h-boron nitride, B-on-N antisite defect, q = +1, S = 1/2, approximately C1 symmetry, experimental lattice by PBEsol on HSE06 geometries (remark: the state is in doubt) => total net spin on boron atoms 0.75 electrons, total net spin on nitrogen atoms 0.25 electrons